Relaxed structures from a DFT study of the aqueous cleavage of the Mo-N bond of MoO2(OH)-NHMoO2OH (a cluster model of the oxidised surface of a nitride of Mo) by water; 3 further explicit waters, hydrolysis

They can include metastable forms and fragments. Learned potentials proposed many of the starting structures.

The reactants' complex (11 H, 2 Mo, 1 N and 10 O atoms, singlet), relaxed in B3LYP-D4 in a continuum of water:
24
pbc="F F F"
O 2.695 -1.777 1.677
Mo 1.273 -1.508 0.758
O 1.674 -0.779 -0.785
O 0.425 -2.989 0.528
N 0.022 -0.206 1.806
Mo -1.499 0.932 0.714
O -2.463 -0.513 0.7
O -2.427 2.1 1.567
O -1.337 1.369 -0.973
O 2.332 1.914 -0.557
O -1.749 -2.368 -1.209
O 0.3 2.351 1.093
O -0.397 -0.593 -2.384
H 0.488 -0.69 -1.908
H 0.61 0.451 2.334
H -0.794 0.241 -1.958
H 2.202 0.956 -0.737
H 2.211 2.352 -1.413
H -2.153 -1.776 -0.529
H -1.044 -2.826 -0.704
H 0.024 3.277 1.002
H 1.069 2.23 0.46
H -0.483 -0.774 2.5
H -0.979 -1.374 -1.981

The products' complex (11 H, 2 Mo, 1 N and 10 O atoms, singlet), relaxed in B3LYP-D4 in a continuum of water:
24
pbc="F F F"
O 0.701 -0.24 2.178
Mo -0.775 -1.097 1.78
O -1.681 -1.429 3.199
O -0.232 -2.627 1.171
N -1.936 -0.923 -0.083
Mo 0.473 1.774 -1.525
O 0.04 0.145 -1.957
O -0.676 2.329 -0.345
O 0.498 2.904 -3.046
O 2.073 1.77 -0.831
O 2.673 -0.363 0.539
O 1.502 -2.021 -0.98
O -1.744 1.019 1.725
H -1.313 -0.579 -0.837
H -2.288 -1.839 -0.378
H -0.324 3.046 -3.548
H -1.552 1.497 2.549
H -2.732 -0.282 -0.025
H 2.572 0.5 0.022
H 2.29 -1.093 -0.104
H 0.891 -2.414 -0.317
H 0.95 -1.355 -1.451
H 1.957 -0.302 1.268
H -1.366 1.583 0.994

The products' complex (11 H, 2 Mo, 1 N and 10 O atoms, singlet), relaxed in B3LYP-D4 in a continuum of water:
24
pbc="F F F"
O 1.922 -0.652 -0.412
Mo 1.663 1.043 -0.692
O 2.87 1.688 -1.728
O 1.925 1.765 0.882
N -0.228 2.194 -0.672
Mo -1.076 -0.171 2.445
O -1.831 0.35 0.992
O -2.169 -0.021 3.746
O 0.397 0.885 2.819
O -0.611 -1.952 2.296
O 0.279 -2.732 -0.009
O -1.505 -1.14 -1.459
O 0.484 0.257 -2.462
H -0.925 1.643 -0.147
H -0.108 3.08 -0.172
H 1.006 1.234 2.087
H -0.317 -0.282 -2.166
H -0.627 2.401 -1.591
H -0.26 -2.318 1.411
H 0.688 -3.607 -0.091
H -0.995 -1.878 -1.062
H -1.749 -0.596 -0.684
H 0.989 -2.063 -0.184
H 0.179 0.873 -3.147

The products' complex (11 H, 2 Mo, 1 N and 10 O atoms, singlet), relaxed in B3LYP-D4 in a continuum of water:
24
pbc="F F F"
O 2.382 -0.658 1.793
Mo 0.632 -1.39 1.667
O 0.121 -1.328 3.288
O 0.865 -3.038 1.328
N -1.472 -1.578 0.951
Mo -1.71 1.023 -1.951
O -1.367 -0.699 -1.932
O -1.866 1.554 -0.294
O -0.279 1.946 -2.769
O -3.165 1.341 -2.824
O 1.899 1.565 -1.14
O 0.919 -0.868 -0.489
O -0.073 0.802 1.528
H -1.826 -2.515 1.164
H -2.083 -0.908 1.425
H 0.577 1.894 -2.268
H -0.729 1.091 0.83
H -1.591 -1.426 -0.06
H 1.914 2.189 -0.396
H 2.799 1.579 -1.504
H 1.321 0.021 -0.677
H 0.145 -0.935 -1.103
H 3.009 -0.796 1.062
H -0.423 1.131 2.371

The reactants' complex (11 H, 2 Mo, 1 N and 10 O atoms, singlet), relaxed in B3LYP-D4 in a continuum of water:
24
pbc="F F F"
O 0.841 -3.161 1.906
Mo 0.936 -1.785 0.877
O 1.904 -0.601 1.7
O 1.652 -2.319 -0.611
N -1.11 -1.309 0.724
Mo -1.758 0.096 -0.825
O -1.447 -1.091 -2.001
O -3.416 -0.014 -0.476
O -1.66 1.738 -1.788
O 0.722 1.841 2.251
O 0.514 0.388 -0.644
O -1.567 1.449 1
O 1.925 -0.493 -2.653
H 2.032 -1.286 -2.08
H -1.422 -0.975 1.644
H -0.845 1.942 -2.278
H -2.22 1.284 1.698
H 1.237 1.018 2.089
H 1.054 0.209 -1.475
H 0.856 1.201 -0.239
H 1.264 2.562 1.894
H -0.69 1.616 1.464
H -1.618 -2.189 0.566
H 2.815 -0.119 -2.742
